Simulation summary

| Crystal | Symmetry | Case | Method | Result |
|---|---|---|---|---|
| Co2Pt | #164 | Cu incorporated on the Pt sublattice, 25% Cu | LDA | near-Fermi-level density of states (DOS, window half-width ≈ 0.4 eV) 1.032 states/eV per atom; spin polarization near EF -50.49 %; cell spin magnetic moment 13.82 μB; largest local magnetic moment (spin contribution) 1.702 μB |
| V6RhGa | #200 | Fe incorporated on the Rh sublattice, 1 in 4 | TM | near-Fermi-level density of states (DOS, window half-width ≈ 0.4 eV) 1.040 states/eV per atom |
| Ti3MnRh2 | P4/mmm | Mo substituting for Ti (14-fold site), 1 in 12 | MS-PBEl | near-Fermi-level density of states (DOS, window half-width ≈ 0.4 eV) 0.806 states/eV per atom |
| Ba2CaIn2Sb4 | #12 | neutral Ba vacancy defect, 36-atom cell | r2SCAN | near-Fermi-level density of states (DOS, window half-width ≈ 0.4 eV) 0.182 states/eV per atom |